zinc tantalate (No. 44), (100)-oriented surface, slab thickness = 11.3 Å by r2SCAN+rVV10 => computed band-gap energy 4.0 eV; vs lab value: bulk ZnTa2O6 (Pbcn): band gap 4.36 eV